Computed values

We ran r2SCAN meta-GGA on CuTiGe in #62 and found that its modulus of elasticity in shear is 64.4 GPa and its modulus of elasticity is 169 GPa.
We ran r2SCAN+rVV10 on ScNaTe₂ in #166 and found that its modulus of elasticity in shear is 24 GPa and its modulus of elasticity is 59 GPa.
When TaAg₃Te₂Se₂ in #216 is calculated with r2SCAN+rVV10, the modulus of elasticity in shear is 10 GPa and the modulus of elasticity is 27 GPa.
We ran r2SCAN meta-GGA on ReMoW₆Si₁₆ in #51 and found that its modulus of elasticity in shear is 197 GPa and its modulus of elasticity is 461 GPa.
When IrNiSb₂ in #58 is calculated with r2SCAN meta-GGA, the modulus of elasticity in shear is 64 GPa and the modulus of elasticity is 170 GPa.
We ran r2SCAN meta-GGA on BaBPO₅ (barium borophosphate) in #152 and found that its modulus of elasticity in shear is 47 GPa and its modulus of elasticity is 119 GPa.
When WCrMg₂O₆ in #1 is calculated with r2SCAN+U, the modulus of elasticity in shear is 100 GPa and the modulus of elasticity is 257 GPa.
We ran r2SCAN meta-GGA on Pd₂CsSi₂ in #139 and found that its modulus of elasticity in shear is 11 GPa and its modulus of elasticity is 31 GPa.
We ran r2SCAN+rVV10 on HfLiCsTe₃ in #63 and found that its modulus of elasticity in shear is 19 GPa and its modulus of elasticity is 46 GPa.
We ran r2SCAN meta-GGA on Re₆Mo₂Ca₅O₃₂ in #2 and found that its modulus of elasticity in shear is 8 GPa and its modulus of elasticity is 22 GPa.
When Al₄GaTi₂Ge in #12 is calculated with r2SCAN meta-GGA, the modulus of elasticity in shear is 95 GPa and the modulus of elasticity is 225 GPa.
We ran r2SCAN meta-GGA on AlCoAc in #12 and found that its modulus of elasticity in shear is 28 GPa and its modulus of elasticity is 71 GPa.
We ran r2SCAN meta-GGA on Al₅Ni₂Co₃ in #166 and found that its modulus of elasticity in shear is 113 GPa and its modulus of elasticity is 278 GPa.
When TaHf₃KC₃S₂ in #160 is calculated with r2SCAN meta-GGA, the modulus of elasticity in shear is 99 GPa and the modulus of elasticity is 242 GPa.
We ran r2SCAN+rVV10 on Tl₂O (thallium(I) oxide) in #194 and found that its modulus of elasticity in shear is 14 GPa and its modulus of elasticity is 36 GPa.
When SnAl₂InAu₂ in #115 is calculated with r2SCAN meta-GGA, the modulus of elasticity in shear is 32 GPa and the modulus of elasticity is 85 GPa.
When Zn₅ReHf₆ in #65 is calculated with DFT (PBEsol), the modulus of elasticity in shear is 62 GPa and the modulus of elasticity is 161 GPa.
When Ga₅Zn₄CsSe₁₂ in #1 is calculated with r2SCAN+rVV10, the modulus of elasticity in shear is 24 GPa and the modulus of elasticity is 61 GPa.
When VMnLuO₄ in #91 is calculated with r2SCAN meta-GGA, the modulus of elasticity in shear is 58 GPa and the modulus of elasticity is 155 GPa.
When CoCeC₂ in #38 is calculated with r2SCAN meta-GGA, the modulus of elasticity in shear is 88 GPa and the modulus of elasticity is 221 GPa.
When Co₂FeSi₃ in #19 is calculated with r2SCAN meta-GGA, the modulus of elasticity in shear is 138 GPa and the modulus of elasticity is 344 GPa.
When Ce₄BaO₆ in #63 is calculated with DFT (PBEsol), the modulus of elasticity in shear is 59 GPa and the modulus of elasticity is 153 GPa.
When MgAl2SnP4 in Pc is calculated with r2SCAN meta-GGA, the modulus of elasticity in shear is 38 GPa and the modulus of elasticity is 98 GPa.
We ran r2SCAN+rVV10 on Bi₂Ru₈Zr₅Sc in #123 and found that its modulus of elasticity in shear is 73 GPa and its modulus of elasticity is 195 GPa.
When Mn₃H₁₃P₇O₁₇ in #1 is calculated with r2SCAN+U+rVV10, the modulus of elasticity in shear is 7 GPa and the modulus of elasticity is 16 GPa.
When Al₂PdNi₇ in #83 is calculated with r2SCAN meta-GGA, the modulus of elasticity in shear is 90 GPa and the modulus of elasticity is 234 GPa.
When Ca₂LiIBr₂ClF in #11 is calculated with r2SCAN+rVV10, the modulus of elasticity in shear is 9 GPa and the modulus of elasticity is 23 GPa.
We ran r2SCAN meta-GGA on OsV in #221 and found that its modulus of elasticity in shear is 142 GPa and its modulus of elasticity is 367 GPa.
We ran r2SCAN meta-GGA on Zr4Mn3Fe2Ni2Ru in Amm2 and found that its modulus of elasticity in shear is 68 GPa and its modulus of elasticity is 172 GPa.
When Ni₄₀Co₃₉ in #87 is calculated with r2SCAN meta-GGA, the modulus of elasticity in shear is 84 GPa and the modulus of elasticity is 222 GPa.
When InScAuAgO₄ in #160 is calculated with r2SCAN+rVV10, the modulus of elasticity in shear is 35 GPa and the modulus of elasticity is 98 GPa.
When Al₃InO₆ in #146 is calculated with r2SCAN meta-GGA, the modulus of elasticity in shear is 124 GPa and the modulus of elasticity is 314 GPa.